Computed values

thallium vanadium oxide TlV2O6 (space group C2/m, No. 12) by DFT (r2SCAN) -> electronic density of states at the Fermi level N(EF) 0.38 per eV per atom
Ba-Pt-Cu-Zn compound Ba2Pt4CuZn3 (space group P-4m2, No. 115) by DFT (r2SCAN) -> position of the reflectivity dip 500 nm, reflectivity at the dip 44 %
BaAgAsS4 (space group I-4, No. 82) by r²SCAN+rVV10 -> calculated energy gap 1.9 eV
Tl2CuMnCl6 (space group I4/m) by hybrid DFT (HSE06) -> size of the largest magnetic moment inside any manganese atomic sphere 4.38 Bohr magnetons, size of the largest magnetic moment inside any copper atomic sphere 0.60 Bohr magnetons
Sr-Mg-Ag-Zn compound SrMg2Ag4Zn (space group R-3m, No. 166) by DFT (r2SCAN) -> E_f -0.1 eV atom⁻¹
C7H8N2O (space group P21) by hybrid DFT (HSE06) -> calculated energy gap 4.6 eV
Pt12Ga3Sb (space group P4/mmm) by DFT (r2SCAN) -> volume per atom 15 Å³/atom
lanthanum palladium oxide La2PdO4 (space group Cmce, No. 64) by DFT (r2SCAN) -> E_f -2.8 eV atom⁻¹
hafnium tungstate (space group P-3m1, No. 164) by hybrid DFT (HSE06) -> calculated direct gap Eg^dir 5.35 eV, calculated Eg^SOC 5.17 eV, calculated Eg^dir (with SOC) 5.17 eV
double perovskite tricalcium tungstate by DFT (r2SCAN) -> stiffness matrix element C11 221 GPa, stiffness matrix element C12 100 GPa, stiffness matrix element C13 76.2 GPa, stiffness matrix element C22 247 GPa, stiffness matrix element C23 75.0 GPa, stiffness matrix element C33 220 GPa
TcSe3O4 (space group Pm, No. 6) by r²SCAN+rVV10 -> minimum technetium–oxygen bond distance d_min 1.70 Å, shortest Se–Se bond length 2.31 Å
SrMg2H6 (space group P4/mmm) by DFT (r2SCAN) -> E_f -0.4 eV atom⁻¹
zirconium tin antimonide Zr10Sn3Sb3 (space group P-62m, No. 189) by DFT (r2SCAN) -> average net Bader charge per Zr atom 1.05 e, average net Bader charge per Sn atom -1.74 e, average net Bader charge per Sb atom -1.77 e
ThMgAsN (space group R-3m, No. 166) by DFT (r2SCAN) -> me* (DOS) 0.49 m₀, 300 K effective density of conduction-band states NC 8.7e+18 cm^-3, energy offset of the second conduction band from the first 1.13 eV, hole effective mass 1.4 m₀, valence-band density-of-states effective mass 2.6 m₀, Nv at 300 K 1e+20 cm^-3
Na2Se·5H2O (space group Cmcm, No. 63) by r²SCAN+rVV10 -> calculated energy gap 3.6 eV
NaAlSi3O8 (space group Pc, No. 7) by hybrid DFT (HSE06) -> calculated direct gap Eg^dir 6.94 eV, calculated Eg^SOC 6.94 eV